Simulation summary

| Formula | Symmetry | Case | Theory | Remark | Mean electron mass [electron masses] | experiment |
|---|---|---|---|---|---|---|
| triclinic C4H10Br2CuN10 | P-1 | at 4 GPa | DFT (LDA) | doubtful | 3.68 | - |
| orthorhombic KCsS | Pnma | - | DFT (r2SCAN) | - | 0.31 | - |
| orthorhombic B2Al3As4Sb | Imm2 | - | TASK | - | 0.21 | - |
| triclinic C9H11NS3 | P1 | - | TASK | doubtful | 4.06 | - |
| monoclinic SnGa2In2O8 | C2/m | - | DFT (r2SCAN) | - | 0.24 | - |
| rhombohedral Mg5Cd2S4Se3 | R3m | - | DFT (r2SCAN) | - | 0.22 | - |
| hcp Ar | P63/mmc | - | rVV10 | - | 0.54 | Ar (solid, Fm-3m): electron mass 0.45 m_e (from Wannier series of CH3I impurity, impurity exciton spectra) |
| tetragonal NiCs2BrCl5 | I4mm | +2.4% biaxial strain in the (001) plane, other dimensions held | DFT (r2SCAN) | doubtful | 1.21 | - |
| rhombohedral Cu3LiNa2C6 | R32 | - | DFT (PBEsol) | - | 0.40 | - |
| tetragonal AlTlAgKS4 | I-4 | - | DFT (r2SCAN) | - | 0.30 | - |
| triclinic PdS6Br2 | P-1 | +1% uniaxial strain along [001], other dimensions held | rev-vdW-DF2 | doubtful | 1.15 | - |
| Na4CdAs2 | R-3m | - | DFT (PBEsol) | - | 0.14 | - |
| CH7N7O4 | Pc | +1.2% biaxial strain in the (001) plane | r²SCAN+D3(BJ) | doubtful | 7.15 | - |
| tetragonal Mg4KPAs2 | P4/mmm | at 3 GPa | hybrid DFT (HSE06) | doubtful | 0.38 | - |
| orthorhombic LuCa3NP2 | Immm | - | DFT (r2SCAN) | - | 0.26 | - |
| rhombohedral WY6O12 | R-3 | - | DFT (r2SCAN) | doubtful | 6.12 | - |